DFT results

crystal & symmetry & theory & bulk modulus [GPa] \\
\hline
Ge2SiC & P-4m2 & PBEsol & 111 \\